Calculated properties

We ran DFT-r2SCAN on AgScMoO<sub>5</sub> (P-4, No. 81) and found that its computed minimum direct band gap is 2.76 eV.
When InGa<sub>5</sub>N<sub>4</sub> (Cm, No. 8) is calculated with DFT-r2SCAN, the computed minimum direct band gap is 0.81 eV.
We ran DFT-HSE06 on BaRu2O6 (P-31m) and found that its computed minimum direct band gap is 2.30 eV, its theoretical density is 5.42 g/cc and its E<sub>compound</sub> − E<sub>competing</sub> phases is -47 meV/atom.
When CaSiF6 (R-3) is calculated with DFT-HSE06, the computed minimum direct band gap is 10.20 eV.
We ran DFT-r2SCAN on TiWN<sub>3</sub> (C2/m, No. 12) (spin-restricted) and found that its computed minimum direct band gap is 0.47 eV.
When Li<sub>2</sub>AgF<sub>6</sub> (P4<sub>2</sub>/mnm, No. 136) is calculated with DFT-HSE06, the computed minimum direct band gap is 2.11 eV.
When plumbic oxide (PbO<sub>2</sub>) (P-3m1, No. 164) is calculated with vdW-DF-cx, the computed minimum direct band gap is 0.36 eV.
We ran DFT-r2SCAN on Sr2O(SO4) (C2/m) and found that its computed minimum direct band gap is 3.60 eV.